Computed values

formula  symmetry  system  theory  theoretical band gap [eV]
antiperovskite Na₃OCl  -  -  r²SCAN  2.74
Al2PAs  P3m1  at 2 GPa  HSE06@PBE  2.29